Computed values

- In6P5As in C222: r2SCAN volume 26.2 A^3/atom
- MgZnSn2O6 in R3: BLYP volume 12.4 A^3/atom
- HfNbN2 in P-6m2: PBE c13 99.14 GPa, c33 709.9 GPa, c44 131.9 GPa, νH 0.240, longitudinal acoustic velocity (polycrystalline average) 6.779 km/s, transverse wave speed cT in a polycrystalline solid 3.963 km/s
- Co5Pd3 in C2/m, -4.5% uniaxial strain along [010]: PBEsol (remark: doubtful) strain energy 26.33 meV/atom